## HfZrN [Cmmm], (100) surface, 11.2 Å film
DFT-r2SCAN results
calculated Eg: 0.00 eV

## TaW2 [Fmmm], (0 0 1) face, 13.5 Å thin film
DFT-PBE results
calculated Eg: 0.00 eV

## VTaC2 [P4/mmm], (1 1 0) face, 6.5 Å thin film
DFT-r2SCAN results
calculated Eg: 0.00 eV

## Ag [R-3m], (0001) face, 7.1 Å thin film
DFT-r2SCAN results
calculated Eg: 0.00 eV
measured: bulk Ag (Fm-3m): band gap 0 eV (a metal, no gap)

## orthorhombic MgSiN2 [Pna21], (1 0 0) face, 13.3 Å thin film
DFT-PBE results
calculated Eg: 2.21 eV
measured: bulk MgSiN2 (Pna21): band gap 5.6 eV (X-ray emission and absorption)

## GeSiO4 [Pmn21], (1 0 0) face, 8.4 Å thin film
HSE06@PBE results
calculated Eg: 2.98 eV

## In3P2Sb [P3m1], (11-20) face, 4.3 Å thin film
DFT-HSE06 results
calculated Eg: 2.22 eV

## Dy2TaNbO8 [P2]
PBEsol+U results
remark: doubtful
calculated Eg: 3.49 eV

## In2PAs [I-42d]
PBE+D3(BJ) results
calculated Eg: 0.32 eV

## SnSiO4 [Cmmm], (0 1 0) face, 12.9 Å thin film
HSE06@PBE results
calculated Eg: 3.25 eV

## monoclinic Ga2O3
GW (G₀W₀@PBE) results
calculated Eg: 3.70 eV
measured: band gap 4.9 eV (bulk)

## Hf2ZrTiO8 [I-4]
rev-vdW-DF2 results
calculated Eg: 3.43 eV